First-principles data

ScIrGa (Pnma, orthorhombic), (100) surface, film thickness 12.6 Å | optB86b-vdW | N(E) within ~0.2 eV of E_F: 0.648 states/eV per atom
RaTe (Fm-3m), (001) surface, 10.7 Å film | N12-SX | theoretical lowest direct band-gap energy E_dir: 2.654 eV
L12 Au₃Cu | DFT-LDA | N(E) within ~0.4 eV of E_F: 0.263 states/eV per atom
ScPd₄ZnInGa (Immm, orthorhombic) | MS1 (remark: doubtful: it includes the strain energy of another functional's geometry) | heat of formation: -0.71 eV atom⁻¹
BaRh2P2 (I4/mmm), Ni substituting for Rh, 1 in 10 | DFT (PBEsol) | N(E) within ~0.4 eV of E_F: 0.661 states/eV per atom
Sc₂C (R3̄m, rhombohedral), neutral scandium vacancy, Sc-rich environment, 36 atoms per supercell | hybrid DFT (HSE06) (remark: doubtful: it includes the strain energy of another functional's geometry) | formation energy: 4.60 eV
TaNbCo₃Cu (Amm2, orthorhombic) | DFT (PBEsol) | N(E) within ~0.4 eV of E_F: 1.347 states/eV per atom
UN₂ (Fm3̄m, cubic), oxygen-on-nitrogen substitution, 1 in every 32 substituted | DFT (PBEsol) | a: 5.227 Å | doped-site bond distance d_avg, averaged over the 4 nearest neighbours: 2.302 Å | change in cell volume per atom: 0.135 %
ordered GaSe₀.₂₅S₀.₇₅ (Cm, monoclinic) | HSE06+D3(BJ) | theoretical electronic band gap: 2.03 eV
Ta₂MoN₃ (P6̄m2, hexagonal), neutral nitrogen vacancy (next to 6 Ta), 24-atom simulation cell, with respect to the elemental phases | PET-OMAD-S (machine-learned potential) | formation energy: 3.88 eV
K₄PdP₂S₈ (P1̄, triclinic), tellurium-on-sulfur substitution (site 1 of 4), 6.25% Te-doped | DFT (PBEsol) | theoretical largest energy gap near the Fermi level: 1.529 eV | theoretical HOMO-LUMO gap: 1.529 eV
Ca6Pt5Ag (Cmmm), (010) surface, 7.3 Å film | DFT (r2SCAN) | specific surface energy: 0.89 J m-2
TiNi2 (P63/mmc), (10-10) surface, 8.1 Å film | r2SCAN+rVV10 | specific surface energy: 2.65 J m-2
CuInTe₂ (Pmn2₁, orthorhombic), (100) surface, film thickness 8.8 Å | DFT-LDA | ionization potential: 4.81 eV
Ta2Re4W (C2/m) | PET-OMAD-S (machine-learned potential) | bulk modulus: 300 GPa
Cr₄AlTe₈ (F4̄3m, cubic) | PBEsol+DMFT | largest persistent d-electron local moment in the paramagnet: 3.369 μ_B | maximum equal-time d-shell moment: 3.583 μ_B